Computed values

crystal & symmetry & case & method & result \\
\hline
rhombohedral GaTc3O12 & R3, no. 146 & spin-restricted & DFT-r2SCAN & calculated smallest valence-to-conduction band separation at the same k-point 2.11 eV \\
orthorhombic SrCa3Mn4O12 & Pmc2_1, no. 26 & - & DFT-r2SCAN & bulk modulus B 196 GPa \\